DFT results

According to PBE, Li2Ni3C2 in Pbam has a largest spin moment on one atom of 0.000 μB.
According to WC, Cd4MnS5 in R3m (ε_biax = -1% in the (0001) plane) has a largest spin moment on one atom of 4.588 μB, an energy relative to the unstrained cell of 1.448 meV/atom and a mean in-plane stress, positive in tension of -0.946 GPa.
According to r2SCAN, HfVO4 in Cmmm has a largest spin moment on one atom of 1.031 μB.
At the PBEsol level, Ni2SeO in P4/mmm (at a pressure of 7.5 GPa) (remark: doubtful) shows a largest spin moment on one atom of 0.000 μB.
According to r2SCAN, Ba3MnV2O9 in P63/mmc has a largest spin moment on one atom of 4.410 μB.
According to PW91, Sr2TiMnO6 in P4/mmm (remark: not the ground state) has a largest spin moment on one atom of 2.643 μB.
At the PBE level, ZrMn9In2 in P4/mbm shows a largest spin moment on one atom of 2.200 μB.
At the PBE level, BaMnAsBi in I-4m2 (on the lattice of BaMnSbBi) shows a largest spin moment on one atom of 3.833 μB.
At the r2SCAN level, K2FeAlF7 in Imma shows a largest spin moment on one atom of 3.710 μB.
According to PBE+U, Mn9CrV2O16 in C2/m has a largest spin moment on one atom of 4.620 μB.
At the r2SCAN level, CuCoW2O8 in C2/c shows a largest spin moment on one atom of 1.030 μB.
At the PBE level, DyBi2O4Cl in P4/mmm shows a largest spin moment on one atom of 4.830 μB.